DFT results

Formula, Case, Method, Remark, Result
fcc Ir symmetric tilt Σ5 (310)/[001] GB with Pd solute, areal solute density 1/0.94 nm⁻², DFT-r2SCAN, not checked against measurements, "segregation energy to the free surface, referenced to a substitutional solute in bulk Ir, without solute migration to another surface site after cleavage (negative favours segregation) -0.86 eV"
Mo at the coincidence interface of Ir(111) with Si-terminated 3C-SiC(111), "one solute atom per 0.77 nm², matched at 4:3 surface cells, rotated by 30°, SiC strained by 1.9% and 1.9%", DFT-r2SCAN, "not checked against measurements; an idealized interface, with no sites tried inside the SiC; the conductor would break within itself first", free-surface segregation energy of a solute from a substitutional site in bulk Ir to the Ir fracture surface (negative if bound) -0.35 eV